alpha-Al2O3, Mg_Al–Zn_Al center, charge -1, spin 1/2, about C1 symmetry, nucleus: Mg with 6 O at 1.93 to 2.09 Å, part of the defect, 1.98 Å from the atom with the most spin by DD-PBE0 on HSE06 geometries (remark: HSE06, which gave the structure, may spread the hole too far; the sign means little, as η is near 1) => quadrupole coupling eQVzz/h of ²⁵Mg 4.45 MHz
glassy HfO2, one triplet O2 molecule, at one cell's bottleneck, in a ring of 4 Hf and 4 O atoms, centred 1.77 Å from the nearest atom of the undisturbed glass, closest contact O to O 2.09 Å by r²SCAN+rVV10 (remark: not checked against measurements; a learned potential made the glass; the search can miss sites where the gas takes an electron or reacts; for the intact gas, which may also react with the glass; the gas is partly an ion, which semilocal DFT favours; some of the gas's spin passes to the glass; a lower path may be missing) => barrier to permeation (highest point of the easiest path through the glass, relative to the free gas) 4.09 eV, barrier to diffusion (highest point of the easiest path through the glass, relative to the lowest site) 3.05 eV, zero-point correction to the barrier to permeation 0.05 eV
CH3CH2CH2C* → CH3CH2CHC* + H* on the Si/Ti-terminated C54-TiSi2(131) surface (lattice parameters a < b < c) by rev-vdW-DF2 (remark: this method missed its lab check) => activation barrier from the adsorbed reactant 0.69 eV
the sublimation Zn4(OCH2tBu)4(Et)4(s) → Zn4(OCH2tBu)4(Et)4(g), molecular crystal, space group P42/n, 2 formula units per primitive cell by rev-vdW-DF2 (remark: this method missed its lab check on differences between like compounds) => change in zero-point energy on sublimation -1.1 kJ/mol